{"formula": "Ru2P3N", "sg": "Pm", "xc": "MACE-MPA-0 (machine-learned potential)", "mean atomic volume [A^3/atom]": 13.3}